Computed values

In2KBr3 in I4/mmm by r2SCAN+rVV10 → conduction-band density-of-states effective mass 0.93 m_e, 300 K effective density of conduction-band states N_C 2.3e+19 cm^-3, ΔE to next CB 0.06 eV, hole effective mass m_h* 0.44 m_e, valence-band density-of-states effective mass 1.6 m_e, effective valence band density of states (300 K) 5e+19 cm^-3
NaLiY2S4 in Imma by DFT-r2SCAN → conduction-band density-of-states effective mass 0.76 m_e, 300 K effective density of conduction-band states N_C 1.7e+19 cm^-3, ΔE to next CB 0.00 eV, hole effective mass m_h* 1.3 m_e, valence-band density-of-states effective mass 2.6 m_e, effective valence band density of states (300 K) 1.1e+20 cm^-3
AgYP2Se6 in P-31c by r2SCAN+rVV10 → conduction-band density-of-states effective mass 4.0 m_e, 300 K effective density of conduction-band states N_C 2e+20 cm^-3, ΔE to next CB 0.00 eV, hole effective mass m_h* 1.7 m_e, valence-band density-of-states effective mass 4.9 m_e, effective valence band density of states (300 K) 2.7e+20 cm^-3
AgTeO4 in Cccm by DFT-r2SCAN → conduction-band density-of-states effective mass 4.8 m_e, 300 K effective density of conduction-band states N_C 2.6e+20 cm^-3, separation between the lowest conduction band and the next one of the same spin 2.13 eV, hole effective mass m_h* 2.4 m_e, valence-band density-of-states effective mass 3.8 m_e, effective valence band density of states (300 K) 1.9e+20 cm^-3
TeS2 in P-3m1 by r2SCAN+rVV10 → conduction-band density-of-states effective mass 0.21 m_e, 300 K effective density of conduction-band states N_C 2.3e+18 cm^-3, ΔE to next CB 0.87 eV, hole effective mass m_h* 0.55 m_e, valence-band density-of-states effective mass 1.0 m_e, effective valence band density of states (300 K) 2.5e+19 cm^-3
LiSrUBr6 in P-31c by r2SCAN+U → conduction-band density-of-states effective mass 7.7 m_e, 300 K effective density of conduction-band states N_C 5.4e+20 cm^-3, separation between the lowest conduction band and the next one of the same spin 0.00 eV, absolute energy difference between the majority- and minority-spin conduction band edges 0.54 eV, valence-band density-of-states effective mass 31 m_e, effective valence band density of states (300 K) 4.4e+21 cm^-3
Ba2CeAg2Se5 in C2/m by r2SCAN+rVV10 → conduction-band density-of-states effective mass 20 m_e, 300 K effective density of conduction-band states N_C 2.3e+21 cm^-3, ΔE to next CB 0.00 eV, hole effective mass m_h* 1.0 m_e, valence-band density-of-states effective mass 1.3 m_e, effective valence band density of states (300 K) 3.6e+19 cm^-3
Na3Tl3PbCl8 in R-3m by r2SCAN+rVV10 → conduction-band density-of-states effective mass 0.59 m_e, 300 K effective density of conduction-band states N_C 1.1e+19 cm^-3, ΔE to next CB 0.68 eV, hole effective mass m_h* 2.7 m_e, valence-band density-of-states effective mass 5.2 m_e, effective valence band density of states (300 K) 3e+20 cm^-3
TiYO3 in Cc by r2SCAN+U → conduction-band density-of-states effective mass 3.6 m_e, 300 K effective density of conduction-band states N_C 1.7e+20 cm^-3, separation between the lowest conduction band and the next one of the same spin 0.07 eV, hole effective mass m_h* 42 m_e, valence-band density-of-states effective mass 19 m_e, effective valence band density of states (300 K) 2.1e+21 cm^-3
C14H13N2O6V in P-1 by r2SCAN+rVV10 → conduction-band density-of-states effective mass 13 m_e, 300 K effective density of conduction-band states N_C 1.2e+21 cm^-3, ΔE to next CB 0.02 eV, hole effective mass m_h* 2.7 m_e, valence-band density-of-states effective mass 4.6 m_e, effective valence band density of states (300 K) 2.5e+20 cm^-3
BeTmCsSe3 in P2_1/m by r2SCAN+rVV10 → conduction-band density-of-states effective mass 0.75 m_e, 300 K effective density of conduction-band states N_C 1.6e+19 cm^-3, ΔE to next CB 0.36 eV, hole effective mass m_h* 0.74 m_e, valence-band density-of-states effective mass 2.0 m_e, effective valence band density of states (300 K) 7.3e+19 cm^-3
ordered RbBr0.8Cl0.2 in I4/mmm by r2SCAN+rVV10 → conduction-band density-of-states effective mass 0.39 m_e, 300 K effective density of conduction-band states N_C 6.1e+18 cm^-3, ΔE to next CB 0.54 eV, hole effective mass m_h* 3.2 m_e, valence-band density-of-states effective mass 5.3 m_e, effective valence band density of states (300 K) 3.1e+20 cm^-3